Calculated properties

| compound | symmetry | case | theory | remark | result | measured |
|---|---|---|---|---|---|---|
| L11 NiCu | R-3m | - | DFT (PBEsol) | - | cell parameter a 2.472 Å; c-axis lattice parameter 12.19 Å; theoretical density 9.436 g/cm³; mean distance to the closest neighbouring atom 2.472 Å; minimum first-shell coordination distance d_min of Cu 2.472 Å; longest center-to-vertex distance in the Cu coordination polyhedron 2.483 Å | - |
| PbSiCSn | P3m1 | - | DFT (PBEsol) | - | volume 20.9 Å3/atom | - |
| NbMoN2 | P-3m1 | -4.5% uniaxial strain along [0001] | r2SCAN meta-GGA | - | volume 10.2 Å3/atom | - |
| CaLaC12 | P4/mmm | on the lattice of SrLaC12 | optB88-vdW | - | density of states within about 0.4 eV of the Fermi energy 0.615 states/eV per atom | - |
| Sn2GeSi | P-4m2 | +1% uniaxial strain along [110] | r2SCAN meta-GGA | - | elastic strain energy 0.601 meV per atom; uniaxial stress (+ tensile, − compressive) 0.754 GPa | - |
| Sr4IBr7 | Cm | on the lattice of Ca4IBr7 | DFT (PBEsol) | - | electron effective mass 0.41 mₑ | - |
| Bi2O3 | Fd-3m | - | r²SCAN+D3(BJ) | without LO-TO splitting | highest phonon wavenumber at q = 0 (without LO–TO splitting) 631 cm^-1 | - |
| SnSeTe | - | sheet | DFT-LDA | - | lowest q = 0 optical phonon frequency ν_opt (minus sign if imaginary) 82.32 cm^-1 | - |
| Ba3Al2SnO8 | Cm | - | DFT (PBEsol) | - | mean distance d_avg of the 5 nearest atoms from the Sn site 2.155 Å | - |
| ZrPCl | P3m1 | - | DFT-LDA | - | electron effective mass 0.97 mₑ | - |
| Bi3Sb3Se4S2 | P3m1 | at 1.5 GPa | rev-vdW-DF2 | - | density of states within about 0.4 eV of the Fermi energy 0.170 states/eV per atom | - |
| cubic LaAlO3 | Pm-3m | -1% biaxial strain in the (001) plane | optB86b-vdW | without LO-TO splitting | highest phonon wavenumber at q = 0 (without LO–TO splitting) 707 cm^-1 | - |
| AgH4SbO4 | P2/m | on the lattice of AgH4AsO4 | DFT-LDA | - | harmonic average of the effective mass of holes over crystal directions 1.361 mₑ | - |
| ReSeTe | P-6m2 | - | r2SCAN meta-GGA | - | density of states within about 0.2 eV of the Fermi energy 0.656 states/eV per atom; electron spin polarization in an energy window around E_F 41.51 %; largest atomic spin magnetic moment 0.813 μ_B | - |
| Zn3MnO4 | Pm-3m | - | DFT (PBEsol) | - | theoretical density 6.546 g/cm³; mean distance to the closest neighbouring atom 2.154 Å; cell parameter a 4.307 Å; mean distance d_avg of the 6 nearest atoms from the Zn site 2.154 Å | - |
| hexagonal CdS | - | -1.2% biaxial strain in the (0001) plane | DFT (PBEsol) | doubtful | one-third of the trace of the high-frequency dielectric tensor 6.289; directionally averaged long-wavelength refractive index 2.508 | unstrained CdS (P63mc): refractive index 2.32; unstrained CdS (wurtzite, P63mc): electronic permittivity 5.2 (298 K) |